Simulation summary

According to GGA-PBEsol, a platinum dopant on an iridium site (Pt_Ir) in Rb3IrO4 [I4/mmm] (1 in 4) has a density of states within about 0.4 eV of the Fermi level of 0.405 states/eV per atom, a spin polarisation near the Fermi level of 82.98 % and a largest spin moment on one atom of 0.892 μB. At the r2SCAN meta-GGA level, TiNi5 [Cmmm] shows a density of states within about 0.4 eV of the Fermi level of 1.049 states/eV per atom, a shear modulus (Hill average) of 89.30 GPa, a Young's modulus (Hill average) of 235.6 GPa, a Poisson's ratio (Hill average) of 0.319, a longitudinal speed of sound in a polycrystal of 6.273 km/s and a transverse speed of sound in a polycrystal of 3.235 km/s. At the GGA-PBEsol level, a zinc dopant on an aluminum site (Zn_Al) in Ni3CuAl4 [Im-3m] (1 in 16) shows a density of states within about 0.4 eV of the Fermi level of 0.366 states/eV per atom. According to GGA-PBEsol, a neutral H interstitial in rock-salt YP [Fm-3m] (32-atom cell) has a density of states within about 0.4 eV of the Fermi level of 0.134 states/eV per atom. According to optB88-vdW, a platinum dopant on a cobalt site (Pt_Co) in SrCo2Al9 [P6/mmm] (1 in 4) has a density of states within about 0.4 eV of the Fermi level of 0.220 states/eV per atom. According to HSE06 hybrid DFT, HfTa2WSi2 [Fmm2] has a density of states within about 0.4 eV of the Fermi level of 0.448 states/eV per atom. According to r2SCAN meta-GGA, a neutral molybdenum-on-niobium antisite (Mo_Nb) (site 2 of 3) in Nb2MoN3 [P-6m2] (48-atom cell) has a density of states within about 0.4 eV of the Fermi level of 0.436 states/eV per atom. According to r2SCAN meta-GGA, Sc2TiMnSi2 [P-4m2] (remark: doubtful) has a density of states within about 0.4 eV of the Fermi level of 0.603 states/eV per atom, a spin polarisation near the Fermi level of -17.86 % and a largest spin moment on one atom of 3.181 μB. At the r2SCAN meta-GGA level, VRuFePt [Pmmm] (remark: doubtful) shows a density of states within about 0.4 eV of the Fermi level of 0.743 states/eV per atom, a spin polarisation near the Fermi level of -43.85 % and a largest spin moment on one atom of 3.138 μB. At the r2SCAN+SOC level, a zinc dopant on an aluminum site (Zn_Al) in W2MoAl [P4_2/mmc] (1 in 8) shows a density of states within about 0.4 eV of the Fermi level of 0.375 states/eV per atom. According to GGA-PBEsol, a neutral copper-on-manganese antisite (Cu_Mn) in Mn2Rh9Cu [P4/mmm] (48-atom cell) has a density of states within about 0.4 eV of the Fermi level of 1.254 states/eV per atom, a spin polarisation near the Fermi level of 24.32 %, a net spin moment of the cell of 13.1 μB and a largest spin moment on one atom of 2.526 μB. According to r2SCAN meta-GGA, a neutral nickel-on-platinum antisite (Ni_Pt) in CoPtNi2 [I-4m2] (32-atom cell) has a density of states within about 0.4 eV of the Fermi level of 0.976 states/eV per atom, a spin polarisation near the Fermi level of -70.91 %, a net spin moment of the cell of 31.27 μB and a largest spin moment on one atom of 2.060 μB. At the HSE06 hybrid DFT level, Au4In3Sb [I4/mmm] (remark: doubtful) shows a density of states within about 0.4 eV of the Fermi level of 0.298 states/eV per atom. At the GGA-PBEsol level, a neutral niobium-on-tantalum antisite (Nb_Ta) in ordered Ta0.25Nb1.75N [P3m1] (48-atom cell) shows a density of states within about 0.4 eV of the Fermi level of 0.405 states/eV per atom. According to HSE06 hybrid DFT, Ir7Ga [Fm-3m] has a density of states within about 0.4 eV of the Fermi level of 0.541 states/eV per atom, a shear modulus (Hill average) of 214.9 GPa, a Young's modulus (Hill average) of 537.7 GPa, an elastic constant C11 of 568.1 GPa, an elastic constant C12 of 255.1 GPa and an elastic constant C44 of 265.8 GPa. According to GGA-PBEsol, a neutral H interstitial in Ti2Ir9Ni [P4/mmm] (48-atom cell) has a density of states within about 0.4 eV of the Fermi level of 0.901 states/eV per atom. At the r2SCAN meta-GGA level, a substitutional cadmium atom (Cd_W) (14-fold site) in A15 W (1 in 32) shows a density of states within about 0.4 eV of the Fermi level of 0.424 states/eV per atom. According to HSEsol, a neutral indium-on-cobalt antisite (In_Co) in LaCoIn5 [P4/mmm] (28-atom cell) has a density of states within about 0.4 eV of the Fermi level of 0.379 states/eV per atom. According to TM, full-Heusler ScPd2Sn has a density of states within about 0.4 eV of the Fermi level of 0.474 states/eV per atom. According to HSE06 hybrid DFT, In3Ga2AlN3As3 [Cm] has a density of states within about 0.4 eV of the Fermi level of 0.086 states/eV per atom. According to GGA-PBEsol, a silicon dopant on an indium site (Si_In) in damiaoite (PtIn2) (1 in 16) has a density of states within about 0.4 eV of the Fermi level of 0.409 states/eV per atom. At the GGA-PBEsol level, a cadmium dopant on an indium site (Cd_In) in La4RhIn [C2/c] (1 in 4) shows a density of states within about 0.4 eV of the Fermi level of 1.075 states/eV per atom. According to AM05+SOC, a silicon dopant on an arsenic site (Si_As) in U2AsN2 [P-3m1] (25% Si) has a density of states within about 0.4 eV of the Fermi level of 1.445 states/eV per atom, a net spin moment of the cell of 7.346 μB, a largest spin moment on one atom of 0.954 μB and a largest orbital moment on one atom, in size of 1.505 μB. According to GGA-PBEsol, a neutral Al vacancy (site 1 of 4) in WMoCuAl9 [P312] (36-atom cell) has a density of states within about 0.4 eV of the Fermi level of 0.484 states/eV per atom. According to HSE06 hybrid DFT, a neutral In vacancy (site 2 of 4) in CaY2In9 [P4/mmm] (24-atom cell) (remark: doubtful) has a density of states within about 0.4 eV of the Fermi level of 0.417 states/eV per atom. At the rVV10 level, a neutral tantalum-on-tin antisite (Ta_Sn) in Ta3Sn [P4/mmm] (32-atom cell) shows a density of states within about 0.4 eV of the Fermi level of 0.713 states/eV per atom. At the GGA-PBEsol level, a neutral zinc-on-aluminum antisite (Zn_Al) in Zn4Al3 [P6_3/m] (28-atom cell) shows a density of states within about 0.4 eV of the Fermi level of 0.347 states/eV per atom. At the HSE12s level, a strontium dopant on a calcium site (Sr_Ca) in Ca2YCu4Ge4 [C2/m] (1 in 6) shows a density of states within about 0.4 eV of the Fermi level of 0.357 states/eV per atom. At the GGA-PBEsol level, MgPt4Ni4 [I4/mmm] shows a density of states within about 0.4 eV of the Fermi level of 1.378 states/eV per atom, a spin polarisation near the Fermi level of -22.44 %, a shear modulus (Hill average) of 89.50 GPa, a Young's modulus (Hill average) of 234.5 GPa, an elastic constant C11 of 312.0 GPa and an elastic constant C12 of 116.0 GPa. According to GGA-PBEsol, Fe9CoPt2 [P4/mmm] has a density of states within about 0.4 eV of the Fermi level of 0.828 states/eV per atom, a spin polarisation near the Fermi level of -38.85 % and a largest spin moment on one atom of 2.820 μB. At the r2SCAN meta-GGA level, ordered Hf0.5Ti0.5WAs2 [Cm] shows a density of states within about 0.4 eV of the Fermi level of 0.390 states/eV per atom and an energy of mixing from TiWAs2 and HfWAs2 in the Pmc21 structure of 8.233 meV/atom. At the r2SCAN+SOC level, Hf2TaSnS8 [P3m1] shows a density of states within about 0.4 eV of the Fermi level of 0.196 states/eV per atom.